r²SCAN run on substitutional Si on the Ru site at the Σ5(210)[001] symmetric tilt grain boundary of CsCl-type RuAl, areal solute density 0.84 atoms/nm² finished: minimum Si–Ru separation = 2.36 Å, minimum Si–Al separation = 2.57 Å, change in grain boundary normal expansion with respect to the clean boundary = -0.02 Å